Simulation summary

According to PET-OMat-S (machine-learned potential), I at the Te position (I_Te) (site 1 of 3) in monoclinic Ge1 Te2 Y3 (C2/m, No. 12) (site fraction 1/12) has a substitution energy of 1.14 eV.
At the r2SCAN+rVV10 level, Sr at the Ba position (Sr_Ba) (10-fold site) in hexagonal Ba4 Br6 O1 (P6₃mc, No. 186) (site fraction 1/16) (remark: doubtful: it includes the strain energy of another functional's geometry) shows a substitution energy of 0.36 eV.
According to HSE06+D3(BJ), Br at the S position (Br_S) (3-fold site) in trigonal As2 Bi4 S3 (P3̄m1, No. 164) (site fraction 1/12) has a substitution energy of 0.01 eV.
At the rMS-RPBEl level, P substituting for O (2-fold site) in NaInGe2O6 (C2/c) (1 in 24) (remark: doubtful: it includes the strain energy of another functional's geometry) shows a substitution energy of 4.78 eV.